Computed values

Q: What does vdW-DF3-opt1 give for Pd<sub>2</sub>CuSn in #123 (at 6 GPa)?
A: The lowest optical phonon at the zone centre (negative if imaginary) is 106.5 cm⁻¹.